- Al substituting for Ti at the coincidence interface of C54 TiSi2(001) with Ru(0001), one solute atom per 0.79 nm², matched at 1:3 surface cells, rotated by 29.9°, Ru strained by 2% and 1.4%, with a the shortest axis and c the longest: DFT (r2SCAN) (remark: not checked against measurements; an idealized interface, with no sites tried inside the Ru; the conductor would break within itself first) E_seg^FS, substitutional solute from bulk TiSi2 to the TiSi2 fracture surface (negative = bound) -2.12 eV
- As substituting for Si at the coincidence interface of C54 TiSi2(001) with Si-terminated 3C-SiC(111), one solute atom in 0.59 nm², cells matched 3:7 at the surfaces, in-plane twist 10.7°, SiC strains 1.6% and 1%, abc setting ordered shortest to longest: DFT (r2SCAN) (remark: not checked against measurements; an idealized interface, with no sites tried inside the SiC; includes a transfer of charge that parted faces wouldn't have) bulk-to-surface segregation energy (substitutional in TiSi2 to the SiC fracture face, negative when the surface is preferred) -0.52 eV
- Si substituting for Ti at the metastable form of the coincidence interface of C54 TiSi2(001) with N-terminated TiN(111), a single antisite atom per 1.38 nm², 7:19 in-plane cell ratio, misoriented by 4.2°, TiN strained -3.1%/-3.6%, shortest axis taken as a and longest as c: DFT (r2SCAN) (remark: not checked against measurements; an idealized interface, with no sites tried inside the TiN; the clean interface may be only metastable; the fracture surfaces are metastable; the host has moments that may be an artifact; the conductor would break within itself first) free-surface segregation energy from a substitutional site in bulk TiSi2 (negative if bound) (antisite atom on the TiN fracture surface) -6.83 eV
- Cl substituting for Ti at the coincidence interface of C54 TiSi2(001) with bcc Ta(110), interface of 6:15 surface cells with one solute atom in each 1.18 nm², lattices rotated 10.7° relative to each other, Ta strain components 1.6% and 0.2%, shortest cell edge a and longest c: DFT (r2SCAN) (remark: not checked against measurements; an idealized interface, with no sites tried inside the Ta; the conductor would break within itself first) free-surface segregation energy from a substitutional site in bulk TiSi2 (negative if bound) (solute on the Ta fracture surface) -7.67 eV